DFT results

With transition-state theory on HSE06-D3(BJ)//r2SCAN+rVV10, we obtain for the etch step (*O)3SiF + HF(g) → (*O)2SiF2 + *OH (HF breaking the Si-O back bond) on α-cristobalite SiO₂(101) with a surface NH₂ density of 4.9 nm⁻² (1.63 nm² surface cell) (remark: r2SCAN+rVV10 missed its lab check on barriers; the surface is metastable, as it has a lower form) a log10 of the rate of crossing the barrier in s⁻¹ (from the gas at 1 Torr, per free site, 25 °C) of -12.5, a log10 of the rate of crossing the barrier in s⁻¹ (from the gas at 1 Torr, per free site, 250 °C) of -6.1, a log10 of the rate of crossing the barrier in s⁻¹ (from the gas at 1 Torr, per free site, 600 °C) of -2.6, a log10 of the rate constant of crossing the barrier in s⁻¹ (from the adsorbed state, 25 °C) of -12.4, a log10 of the rate constant of crossing the barrier in s⁻¹ (from the adsorbed state, 250 °C) of -1.8 and a log10 of the rate constant of crossing the barrier in s⁻¹ (from the adsorbed state, 600 °C) of 3.9.